Task: estimate the DFT (PBEsol) result for an adsorbed Ru monomer on a pseudomorphic Ni double layer on Cu(111) (remark: the added element's arrangement is assumed).
Answer: closest Ni separation at the energetically most favourable adsorption site 2.28 Å, vertical distance above the outermost atom of the clean surface, at the minimum-energy site 1.63 Å, Bader partial charge at the energetically preferred site 0.04 e, magnitude of the adatom's Hirshfeld magnetic moment (spin only) at the lowest-energy site 2.15 μ_B and relative energy of the hcp site with respect to the fcc site -0.094 eV

Task: estimate the r2SCAN+rVV10//rev-vdW-DF2 result for the surface reaction SiF_ads + H_ads → HF_ads + Si_ads on Ir(111) (remark: not checked against measurements).
Answer: ΔE_rxn (species adsorbed separately) 2.34 eV

Task: estimate the HSE06 ΔSCF on r2SCAN+rVV10 geometries result for an O atom (bonded to C and Si; accepting an H bond from O; one of 3 alike) of intact adsorbed Si(OEt)4 on amorphous InGaZnO4 with 6.9 OH per nm² (coverage 0.86 per nm²) (remark: its lab check passed, but had no case like this; one small patch, and a learned potential made the glass; the surface is metastable, as it has a lower form; partly dissociated, with a bond stretched by over 18%; a bond of the surface opens).
Answer: O 1s XPS peak position on a binding-energy scale zeroed at the adsorbate-free surface's vacuum level and calibrated with one measured line 536.10 eV and oxygen 1s core-electron binding energy shift (ΔCEBE) from the same level in the substrate 1.56 eV

Task: estimate the DFT (PBEsol) result for P21/c-phase ZrO2 with 12.5% of the cation sites taken by Gd and 6.25% of the anion sites taken by F (no applied stress, one SQS realization with cell contents Zr28Gd4O60F4) (remark: not checked against measurements).
Answer: average ion-clamped dielectric constant ε∞ 5.04

Task: estimate the PBE0-D3(BJ)//ωB97X-D3(BJ) result for the ionizing electron–BCl2(NCO) collision in the gas phase that yields the BCl2 cation, a neutral NCO fragment and 2 free electrons (remark: not checked against measurements).
Answer: 0 K thermochemical threshold energy 13.06 eV

Task: estimate the PBE0-D3(BJ)//ωB97X-D3(BJ) result for gaseous TiH2⁻ (quartet, anion of: titanium dihydride) (remark: the doublet is spin-contaminated, so the true gap may differ much; a ground state's spin is unsure).
Answer: doublet–quartet electronic energy gap (ED − EQ) 0.13 eV

Q: What does HSE06 on r2SCAN+rVV10 geometries give for a 5-layer stack of MoS2 in AbA CaC AcA BaB AbA stacking (sites lettered from the bottom, anions in capitals) (remark: not checked against measurements)?
A: The E_CBM at K w.r.t. the vacuum above the top surface is -4.219 eV, the wavefunction weight on layer 1 from the bottom at the conduction band edge Ec is 0.00 %, the wavefunction weight on layer 2 from the bottom at the conduction band edge Ec is 0.00 %, the wavefunction weight on layer 3 from the bottom at the conduction band edge Ec is 0.00 %, the wavefunction weight on layer 4 from the bottom at the conduction band edge Ec is 100 % and the wavefunction weight on layer 5 from the bottom at the conduction band edge Ec is 0.00 %.

Task: estimate the r2SCAN+rVV10 result for the ligand transfer F* + HCl → Cl* + HF, which hands Cl to a top Hf atom (originally bonded to 6 F) on HfF4(100) (surface area of 1.52 nm² per cell).
Answer: qTS(Hf) of the reacting atom (Bader) 2.90 e, qTS(F) of the reacting atom (Bader) -0.70 e, qTS(H) of the reacting atom (Bader) 0.54 e and qTS(Cl) of the reacting atom (Bader) -0.49 e

Task: estimate the r2SCAN+rVV10 result for one Hf atom on substrate-free monolayer 1H-WS2 with an isolated O_S point defect in the top S sublayer (adsorption from the upper side, relaxed).
Answer: atoms-in-molecules (AIM) charge on Hf 1.54 e, Hirshfeld magnetic moment of Hf 0.00 μ_B, total spin magnetic moment 0 μ_B, r_min(Hf–O) 1.90 Å, r_min(Hf–S) 2.52 Å and r_min(Hf–W) 2.70 Å

Q: What does ωB97M-V//ωB97X-D3(BJ) give for the gas-phase dissociative ionization e⁻ + ZnH(OEt) → Zn(OEt)⁺ + H + 2 e⁻ (remark: not checked against measurements)?
A: The 0 K thermochemical threshold energy is 11.64 eV.

Task: estimate the DFT (PBEsol) result for wurtzite AlN with Ca on 16.7% of the cation sites and Si on 16.7% of the cation sites (stress-free, one quasi-random Al32Ca8Si8N48 cell).
Answer: piezoelectrically stiffened longitudinal sound velocity along the c axis 9.49 km s⁻¹

Task: estimate the RPBE//rev-vdW-DF2 result for the reaction CH3C(CH)CH2* + O* → CH3C(CH)CH* + OH* on Mo(110) (remark: not checked against measurements).
Answer: ΔE_rxn (species adsorbed separately) 0.70 eV

Q: What does a collision-limit estimate on r2SCAN-D4//PBE0-D3(BJ) give for the gas-phase reaction LaCl3(PH3) → LaCl3 + PH3 (remark: not checked against measurements)?
A: The log10 of the upper limit to the high-pressure-limit rate constant (s⁻¹) at 200 °C is 10.2, the log10 of the upper limit to the high-pressure-limit rate constant (s⁻¹) at 300 °C is 11.4 and the log10 of the upper limit to the high-pressure-limit rate constant (s⁻¹) at 400 °C is 12.2.

Q: What does r2SCAN with half a core hole give for an O atom (neighbours Ga at 1.91 Å (which has 4 O), Ga at 1.91 Å (4 O), Zn at 2.08 Å (4 O), In at 2.31 Å (5 O)) in a-In–Ga–Zn–O with cation ratio In:Ga:Zn = 1:1:4 (defect-free quenched configuration #2, spectral broadening 1 eV, measured ZnO peak used as the energy calibration standard) (remark: not checked against measurements; a learned potential made the glass)?
A: The cross-section at the top of the only O K-edge NEXAFS peak is 1.64 Mb.

Q: What does DFT-LDA give for zinc blende GaN doped with 50% In on the cation sites (no applied stress, one SQS realization with cell contents Ga24In24N48) (remark: not checked against measurements)?
A: The total energy relative to the wurtzite structure is 10.1 meV per formula unit.

Task: estimate the r2SCAN meta-GGA result for SiC (P63mc) (4H polytype, in tension along [10-10], other stresses relaxed).
Answer: E_strain at tensile strain ε = 15% 291.3 meV/atom, E_strain at tensile strain ε = 17.5% 374.8 meV/atom, E_strain at tensile strain ε = 18.8% 416.7 meV/atom and E_strain at tensile strain ε = 20% 457.3 meV/atom

Q: What does r2SCAN molecular dynamics give for one impact of a neutral 25 eV Ar atom on rearranged form of amorphous SiO2 with F (incident along the normal, aimed at a point 0.1 Å from the middle of the widest gap between the top atoms, on a line that passes 1.84 Å from F 0.5 Å below the top and 1.56 Å from O 1.2 Å below the top, slab at 0 K, depths below the host's highest atom, negative above it) (remark: the total energy wasn't well conserved; one trajectory, not a mean; a learned potential made the glass)?
A: The slab kinetic energy at 482.4 fs is 4.64 eV and the slab kinetic energy at 524.4 fs is 4.26 eV.

Task: estimate the LAK on r2SCAN geometries result for a Ga atom (neighbours O at 1.85, 1.85, 1.86 and 1.87 Å; nearest metal Ga at 2.75 Å; 4.58 Å from the defect) at an O vacancy (charge +1; the missing O was bonded to 3 Ga; nearest metals Ga at 1.7 Å, Ga at 1.7 Å, Ga at 1.9 Å, Ga at 3.2 Å and Zn at 3.3 Å) in amorphous oxide of Ga and Zn in the atomic ratio 5:1 (remark: not checked against measurements; a learned potential made the glass; the isotropic part lacks core polarization; this form is never the stable one in HSE06).
Answer: ⁶⁹Ga Fermi-contact hyperfine constant 77.9 MHz, smallest-magnitude ⁶⁹Ga A-tensor principal value 75.3 MHz, principal value of A(⁶⁹Ga) with the second-largest magnitude 75.4 MHz and largest-magnitude principal value of the ⁶⁹Ga hyperfine tensor 82.9 MHz

Task: estimate the PBEsol ΔSCF on r2SCAN+rVV10 geometries result for a surface Si atom (bonded to 4 Ni and Si, and to Ge of the adsorbate; 0.1 Å above the adsorbate-free surface's top heavy atom) beside reacted GeH4 (split into GeH3 (on Ni and Si) and H (on Si)) on pristine NiSi(010) in the Pnma setting with b as the smallest lattice parameter (adsorbed at a surface density of 0.89 × 10¹⁴ per cm²) (remark: its lab check passed, but had no case like this; the thin slab distorts; the surface is metastable, as it has a lower form; other products may be lower).
Answer: BE(Si 2p3/2) relative to the Fermi edge with single-line experimental calibration 99.59 eV and silicon 2p3/2 core-electron binding energy shift (ΔCEBE) from the same level in the substrate -0.18 eV

Task: estimate the r2SCAN meta-GGA result for a tungsten substitutional on titanium in anatase (TiO2) (remark: the spin is unsure).
Answer: unpaired electron count at charge +2 0.0 and unpaired electron count at charge +1 1

Task: estimate the DFT (PBEsol) result for the band of the Si-H stretch of SiH bonded to three Si (mixed with the Ge-H stretch of GeH3 bonded to Si; 2 modes per cell) at the reacting site before the step GeH3* → GeH* + H2(g) (at two bonded surface atoms (Si-GeH3 and Si-H)) on otherwise H-passivated (110) surface of Si (in-plane cell area of 1.3 nm²) (remark: not checked against measurements).
Answer: integrated IR absorption intensity per cell, polarised along the surface normal 8.5 km/mol

Task: estimate the DFT-LDA result for the perovskite modification of KTaO3 (film orientation (001), biaxial strain +2%, space group Amm2 (No. 38), pseudocubic frame with a ≤ b) (remark: not checked against measurements).
Answer: site-averaged Ta polar displacement δa 0.090 Å, average polar shift of Ta in the b direction 0.090 Å and average polar displacement of Ta along c 0.000 Å

Q: What does LAK with a full core hole on r2SCAN geometries give for an O atom (neighbours Ga at 1.85 Å (which has 4 O), Ga at 1.93 Å (5 O), In at 2.23 Å (5 O); 2.57 Å from the defect) at an O vacancy (charge 0; the missing O was bonded to 1 In, 1 Ga and 1 Zn; nearest metals Zn at 1.7 Å, In at 1.8 Å, Ga at 2.4 Å, Zn at 2.9 Å and In at 3.2 Å) in amorphous In-Ga-Zn oxide (In:Ga:Zn = 2:1:2) (1 eV broadening, energy scale calibrated to ZnO's measured peak) (remark: such values missed their lab check; a learned potential made the glass)?
A: The O K-edge absorption onset at a cross section of 0.25 Mb is 531.92 eV, the O K-edge XAS centroid (528–548 eV) is 538.78 eV, the 1st peak energy in O K-XANES (of 3 peaks) is 534.3 eV, the energy of the 2nd of 3 peaks in the O K-edge XANES is 538.4 eV and the oxygen K-edge NEXAFS peak position (3rd peak out of 3) is 543.8 eV.

Q: What does r2SCAN ΔSCF give for the O atom (of those within 4 Å) whose 1s level changes most at interstitial H (charge -1) in amorphous In-Ga oxide (In:Ga = 2:1) (remark: not checked against measurements; a learned potential made the glass; without the cell's charged background, about 0.2 eV higher per unit of positive charge; some sites include a lasting rearrangement of the glass; most sites probably have a lower form)?
A: The mean O 1s core-level binding-energy shift over 8 sites (relative to the O mean in the defect-free film) is -0.41 eV, the ΔBE(O 1s) relative to the O mean in the defect-free film (min of 8 sites) is -0.88 eV and the O 1s BE shift vs. the defect-free film's O mean (highest of 8 sites) is 0.08 eV.